Calculated properties

compound & symmetry & case & functional & remark & result \\
\hline
Pt₂Co & P6̄2m & Cu_Pt (12-fold site), 1 in 18 & HSEsol & - & DOS within ~0.4 eV of EF 0.331 states/eV per atom; spin polarisation in the vicinity of the Fermi level -23.75 %; total spin moment per cell 25.35 μB; maximum spin magnetic moment on a single atom 2.460 μB \\
BaMnF4 & Cmc21 & (010) surface, 15.1 Å film & LDA+U & not the ground state & electron affinity (EA) 2.00 eV \\
monoclinic wolframite NbScO₄ & - & P_O (next to 1 Nb and 2 Sc), 1 in 16 & MACE-MPA-0 (machine-learned potential) & - & energy of substitution 7.06 eV \\
Be₃CdTe₄ & I4̄2m & - & HSE & - & computed bandgap 2.74 eV \\